Calculated properties

Task: estimate the DFT-r2SCAN result for the 19 non-hydroxyl O atoms (those within 4 Å of the defect) at an O vacancy holding two H (charge +2; as one H on metal and a hydroxyl; the missing O was bonded to 2 Ga and 1 Zn; nearest metals Zn at 1.7 Å, Ga at 1.8 Å, Ga at 3.0 Å, Ga at 3.1 Å and Ga at 3.6 Å) in amorphous Ga-Zn oxide (Ga:Zn = 1:1) (remark: not checked against measurements; a learned potential made the glass; includes a lasting rearrangement of the glass; without the cell's charged background, about 0.2 eV higher per unit of positive charge).
Answer: average defect-induced change in the initial-state O 1s binding energy of the same atoms 0.25 eV

Task: estimate the DFT-r2SCAN result for the 15 O atoms (those within 4 Å of the defect) at an O vacancy holding one H (charge -1; as H on metal; the missing O was bonded to 1 In and 2 Zn; nearest metals Zn at 1.8 Å, In at 1.9 Å, Zn at 1.9 Å, In at 3.1 Å and Ga at 3.5 Å) in amorphous In-Ga-Zn-O (In:Ga:Zn = 3:1:2) (remark: not checked against measurements; a learned potential made the glass; it may ionize in a larger cell; metals trap two of the electrons, and in HSE06 such forms are almost never as stable as charge +1; without the cell's charged background, about 0.2 eV higher per unit of positive charge).
Answer: average defect-induced change in the initial-state O 1s binding energy of the same atoms -0.10 eV

Q: What does DFT-r2SCAN give for the 16 O atoms (those within 4 Å of the defect) at an O vacancy holding one H (charge -1; as H on metal; the missing O was bonded to 2 In and 1 Zn; nearest metals In at 1.4 Å, In at 2.0 Å, Zn at 3.1 Å, Zn at 3.2 Å and In at 3.7 Å) in amorphous In-Zn oxide (In:Zn = 2:1) (remark: not checked against measurements; a learned potential made the glass; metals trap two of the electrons, and in HSE06 such forms are almost never as stable as charge +1; includes a lasting rearrangement of the glass; without the cell's charged background, about 0.2 eV higher per unit of positive charge)?
A: The average defect-induced change in the initial-state O 1s binding energy of the same atoms is -0.01 eV.